DFT results

Task: estimate the LDA+U result for a Cl_Se center in tetragonal NpOSe (P4/nmm, tetragonal) (1/8 substitution) (remark: doubtful).
Answer: electronic DOS in a window of about ±0.4 eV centered on the Fermi energy 0.299 states/eV per atom and spin polarization near the Fermi level 57.79 %

Q: What does HSE06 give for the (11-20) surface of YMnC2 (P63/mmc) (8.4 Å film) (remark: doubtful)?
A: The electron work function is 2.75 eV.

Task: estimate the PBEsol+DMFT result for the monoclinic Ni₂PtCo₂ (001) surface (C2/m, monoclinic) (4.0 Å slab).
Answer: maximum dynamically screened moment of a d shell in the paramagnetic state 1.866 μ_B and largest instantaneous d-electron local moment 1.974 μ_B

Q: What does PET-OMat-S (machine-learned potential) give for tetragonal GaAlGe₄Sb₂ (I4̄, tetragonal)?
A: The Voigt–Reuss–Hill shear modulus is 29.51 GPa, the polycrystalline Young's modulus (Hill) is 73.26 GPa, the highest zone-center phonon frequency of the computed cell is 338.1 cm-1, the E_mix (ref. GaGe₂Sb and AlGe₂Sb, both I4̄2d) is 1.195 meV atom⁻¹, the Voigt-Reuss-Hill Poisson ratio ν_VRH is 0.241 and the empirically estimated Vickers hardness is 4.456 GPa.

Q: What does LDA (VWN) give for a Re_Nb center in δ′-NbN (P6₃/mmc, hexagonal) (1/18 substitution)?
A: The electronic DOS in a window of about ±0.4 eV centered on the Fermi energy is 0.207 states/eV per atom.

Q: What does r2SCAN give for a neutral Zr_Mg center in monoclinic ZrMgLi₂Se₄ (P2/m, monoclinic) (32-atom supercell, referenced to the pure elements)?
A: The energy of formation is -0.34 eV.

Q: What does SG4 give for tetragonal RhIrLaSb₂ (P4/nmm, tetragonal)?
A: The electronic DOS in a window of about ±0.4 eV centered on the Fermi energy is 0.642 states/eV per atom.

Q: What does MACE-MPA-0 (machine-learned potential) give for a neutral Al-on-W antisite (site 3 of 4) in NbW4AlN6 (P3m1) (48-atom cell, from the pure elements)?
A: The energy of formation is -1.46 eV.

Task: estimate the MACE-MPA-0 (machine-learned potential) result for the (110) surface of SnPtO4 (I41md) (4.6 Å film).
Answer: surface energy γ 1.22 J/m^2

Task: estimate the HSE06 result for the (311) surface of L12 MnPt3 (Pm-3m) (3.5 Å film).
Answer: electronic DOS in a window of about ±0.2 eV centered on the Fermi energy 0.321 states/eV per atom, spin polarization near the Fermi level 58.45 % and largest on-site spin moment 4.477 μ_B

Q: What does PBEsol give for a (100) film of La2SnSe5 (about 12 Å thick (on the ordered crystal's own axes), with S for the outermost Se)?
A: The electronic DOS in a window of about ±0.2 eV centered on the Fermi energy is 0.140 states/eV per atom.

Q: What does PBEsol give for the (001) surface of Cr2ZrS4 (C2/m) (5.4 Å film)?
A: The electronic DOS in a window of about ±0.2 eV centered on the Fermi energy is 0.543 states/eV per atom, the spin polarization near the Fermi level is 16.46 % and the largest on-site spin moment is 1.585 μ_B.